Computed values

Formula, Space group, Functional, Result
Ir3Zn, #12, r2SCAN, perceptual lightness L* 86; CIE 1976 a* coordinate -1; b* value 5; CIELAB chroma 5
BaCu8As4, #87, r2SCAN, bulk elastic modulus 86 GPa